Computed values

Compound; Symmetry; Case; Method; Remark; Result
tetragonal Mg2CrO4; I4/mmm; -; revPBE+U; -; "density of electronic states g(E) within roughly 0.2 eV on either side of the Fermi level 0.608 states/eV per atom; spin polarization near the Fermi level 99.49 %; max. atomic spin moment m_s 2.194 μB"
monoclinic NiTi2S4; C2/m; -; GGA-PBE; -; density of electronic states g(E) within roughly 0.2 eV on either side of the Fermi level 0.355 states/eV per atom
RhCu5Al2; R-3m; -; PBE+SOC; -; density of electronic states g(E) within roughly 0.2 eV on either side of the Fermi level 0.313 states/eV per atom
tetragonal Ag2InVO5; P4mm; -; GGA-PBE; doubtful; density of electronic states g(E) within roughly 0.2 eV on either side of the Fermi level 0.207 states/eV per atom
orthorhombic Ag2CuIn; Pmm2; -; GGA-PBE; -; density of electronic states g(E) within roughly 0.2 eV on either side of the Fermi level 0.340 states/eV per atom
trigonal VW2CN2; P3m1; on the lattice of NbW2CN2; GGA-PBE; -; density of electronic states g(E) within roughly 0.2 eV on either side of the Fermi level 0.384 states/eV per atom
trigonal GaAlNAs; P3m1; -; GGA-PBEsol; -; density of electronic states g(E) within roughly 0.2 eV on either side of the Fermi level 0.079 states/eV per atom
tetragonal Ti2ZrN3; I4/mmm; -; GGA-PBEsol; -; density of electronic states g(E) within roughly 0.2 eV on either side of the Fermi level 0.373 states/eV per atom
tetragonal YbTiWO6; P4mm; on the lattice of YbHfWO6; r²SCAN; -; density of electronic states g(E) within roughly 0.2 eV on either side of the Fermi level 0.626 states/eV per atom
LiOsCa2O6; Fm-3m; -; WC; -; density of electronic states g(E) within roughly 0.2 eV on either side of the Fermi level 0.399 states/eV per atom
rhombohedral CdSnPAs; R3m; -; PBE+D3; -; "density of electronic states g(E) within roughly 0.2 eV on either side of the Fermi level 0.239 states/eV per atom; average v_F 3.593 10⁵ m/s"
CoPt3Si4; Pm; +1% biaxial strain in the (001) plane; r²SCAN; -; "density of electronic states g(E) within roughly 0.2 eV on either side of the Fermi level 0.255 states/eV per atom; strain-induced change in total energy 2.979 meV/atom; mean biaxial stress (tension positive) 3.319 GPa"